Calculated properties

## zirconium silicide Zr$_{5}$Si (space group R32)
rev-vdW-DF2 results
density of states within about 0.2 eV of the Fermi level: 0.987 states/eV per atom

## RbCdIrI$_{4}$Cl$_{2}$ (space group C2)
r2SCAN+D3(BJ)-ATM+SOC results
energy of formation: -1.03 eV/atom

## trigonal BaSi$_{2}$ (space group P$\bar{3}$m1)
rSCAN results
density of states within about 0.4 eV of the Fermi level: 0.298 states/eV per atom

## TiCoAl5 (space group P4/mmm)
HSE06 results
bulk modulus: 125 GPa